DFT results

HfTiO4 (I41/a)
functional: PBEsol
remark: doubtful: the cell and its end members may not have kept one structure
energy of mixing from HfO2 and TiO2 in the P42/nmc structure: -57.56 meV/atom

RuCo (P-3m1), (10-10) surface, 4.6 Å film
functional: PBEsol
work function: 4.8 eV

Pd₅PtGe₃ (No. 38)
functional: LDA
mean distance from Pt to its 4 nearest neighbours: 2.633 Å

LiMgVO₄ (No. 63), neutral point defect Vac_Li, pure-element reservoirs, 28-atom supercell
functional: PBE
defect formation energy: 5.0 eV